formula, symmetry, theory, shear modulus [GPa], modulus of elasticity [GPa]
IrOs2O6, No. 136, PBEsol, 99, 267
Li3Ti4PdPt3In3Sn, No. 160, r2SCAN+rVV10, 64, 165
Li2MgHfNb2W3O18, No. 1, r²SCAN, 65, 162
W5B2C4, P63/mmc, r²SCAN, 291, 696
NaTl2ScF6, Fm-3m, r²SCAN, 23, 60
BaPbLuTaO6, R3, r²SCAN, 68, 169
IrTe, No. 166, r2SCAN+D4, 30, 78
Co2Ni5Si14, No. 12, r²SCAN, 88, 227